Simulation summary

We ran r2SCAN+rVV10 on initially bare NbN(100) after replacing 7.7 N per nm² with O (0.78 nm² supercell) (remark: a rebuilt layer, which a real surface needn't reach) and found that its work function is 3.54 eV and its change in work function from the unmodified surface is 0.36 eV.
When the aqueous etch step in which water breaks the Ge-O bond of Ge(OH)3-OSiH3 (cluster model for SiGe oxide) (model with 6 extra explicit waters, reacting associatively in pure water) is calculated with r2SCAN-D4/SMD//B3LYP-D4 (remark: this method missed its lab check), the Gibbs energy of the product complex relative to the separated reactants (25 °C) is 11.1 kJ/mol.
We ran RPBE on rescaled PBEsol geometries on an isolated 1.19 nm thick (0001) slab of Co [P6_3/mmc] (6-atomic-layer slab, ordered H adsorption on the top side at a coverage of 9.6 × 10¹⁴ atoms/cm², conduction along [1-100] at 300 K) (remark: not checked against measurements; for the clean film: a lower magnetic state may have been missed) and found that its ratio to the clean film's ballistic conductance (along the same crystal direction) is 0.954.
When the reaction N2H4* → 2 NH2* on Rh(111) precovered with 1.9 (MeCp) per nm² (supercell area of 1.57 nm²) is calculated with optB88-vdW//rev-vdW-DF2 (remark: not checked against measurements), the reaction energy (each species adsorbed separately) is -1.37 eV.